Simulation summary

Within r²SCAN, SrPbO$_2$ (Pmmn, orthorhombic) (on the lattice of SrSnO2) (remark: without LO-TO splitting) is found to have a highest-frequency Γ mode without LO–TO splitting of 627 cm-1.
Within r²SCAN, Ag$_2$Al (Cmmm, orthorhombic) is found to have a lattice parameter a of 4.161 Å, a lattice parameter b of 12.36 Å, a cell length c of 3.842 Å, a density of 8.159 g/cm^3 and an average nearest-neighbour interatomic distance of 2.794 Å. Experimentally, Ag2Al (Mg type (hP2), P63/mmc) has a density of 8.12 g/cm³.
Within r²SCAN, Cu$_2$InGaS$_4$ (I-4, tetragonal) (+1.8% shear strain between [001] and [110]) is found to have an E$_{strained}$ − E$_{unstrained}$ of 0.913 meV atom⁻¹ and a shear stress component of 0.820 GPa.
Within vdW-DF-cx, Rh3NiGa2 (P-3m1) is found to have a N(E) within ~0.2 eV of E$_F$ of 0.971 states/eV per atom, a degree of spin polarisation around E$_F$ of -27.79 % and a maximum site-projected spin moment of 0.482 Bohr magnetons.
Within MACE-MPA-0 (machine-learned potential), VIrCo (P6$_3$/mmc, hexagonal) (-0.75% biaxial strain in the (0001) plane) is found to have an E$_{strained}$ − E$_{unstrained}$ of 2.425 meV atom⁻¹ and an avg. in-plane stress (+ = tension) of -4.193 GPa.
NbRh3Ga2 (P4/mmm) was studied in PBEsol, where its N(E) within ~0.2 eV of E$_F$ equals 0.338 states/eV per atom, its G$_{VRH}$ equals 103.4 GPa, its Young's modulus (Voigt–Reuss–Hill average) equals 269.5 GPa, its c$_{11}$ equals 370.3 GPa, its c$_{12}$ equals 138.0 GPa and its c$_{13}$ equals 174.6 GPa.
CdZn$_3$Se$_3$Te (Pmm2, orthorhombic) (+2.4% uniaxial strain along [010]) was studied in HSE06, where its longest Cd–X distance (X = first-shell neighbor) equals 2.658 Å and its average Poisson strain equals -0.721 %.
Sc2NbZn (P4/mmm) (-3.6% biaxial strain in the (100) plane, other dimensions held) was studied in PET-OMat-S (machine-learned potential) (remark: without LO-TO splitting), where its highest-frequency Γ mode without LO–TO splitting equals 257 cm-1.